Simulation summary

Calculations on the reaction O-H* + Hf(OiPr)4 → O-Hf(OiPr)3* + iPrOH (Hf(OiPr)4 = tetraisopropoxohafnium) at a full inhibitor layer of aniline (bound by aniline + OH* → C6H6N* + H2O; 4.2 per nm²) on amorphous HfO2 with 6.7 OH per nm² (1.19 nm² cell, gas at 10 Pa) with transition-state theory on ωB97M-V//r²SCAN+rVV10 (remark: not checked against measurements; a surface atom is drawn up, over an unknown barrier; an unconfirmed saddle; crowded by its periodic images; one patch of a glass that a learned potential made; with estimated vibrations) yield a log10 of the rate constant of the reaction from the adsorbed state in s⁻¹ (250 °C) of -6.1.
With transition-state theory on HSE06-D3(BJ)//r²SCAN+rVV10, we obtain for the reaction RuCpEt(CO)2 → Ru(C5H5)Et(CO)* + CO (RuCpEt(CO)2 = dicarbonyl(cyclopentadienyl)(ethyl)ruthenium) at a full inhibitor layer of bis(dimethylamino)dimethylsilane (bound by SiMe2(NMe2)2 + H* → SiC4H12N* + C2H7N; 2.1 per nm²) on amorphous SiO2 with 4.1 OH per nm² (1.45 nm² cell, gas at 10 Pa) (remark: not checked against measurements; from a constrained structure, not a true saddle; one patch of a glass that a learned potential made; the slab has a lower form; with estimated vibrations) a log10 of the rate constant of the reaction from the adsorbed state in s⁻¹ (250 °C) of -14.1.
With transition-state theory on optB88-vdW//r²SCAN+rVV10, we obtain for the reaction [C4H9S]* + LaCp3 → C5H5* + [C4H9S]La(C5H5)2 (LaCp3 = tris(cyclopentadienyl)lanthanum) at a full inhibitor layer of butanethiol (bound by BuSH → C4H9S* + ½ H2; 6.1 per nm²), less one molecule per cell, on clean W(110) (1.48 nm² cell, gas at 10 Pa) (remark: not checked against measurements; from a constrained structure, not a true saddle; the reference layer relaxed to a lower form; with estimated vibrations) a log10 of the rate constant of the reaction from the adsorbed state in s⁻¹ (250 °C) of -35.2.
With transition-state theory on optB88-vdW//r²SCAN+rVV10, we obtain for the reaction [C5H7O2]* + RuCpEt(CO)2 → [C5H7O2]Ru(C5H5)Et(CO)* + CO (RuCpEt(CO)2 = dicarbonyl(cyclopentadienyl)(ethyl)ruthenium) at a full inhibitor layer of acetylacetone (enol) (bound by Hacac → C5H7O2* + ½ H2; 2.5 per nm²), less one molecule per cell, on clean Ru(0001) (1.57 nm² cell, gas at 10 Pa) (remark: not checked against measurements; from a constrained structure, not a true saddle; with estimated vibrations) a log10 of the rate constant of the reaction from the adsorbed state in s⁻¹ (250 °C) of -0.8.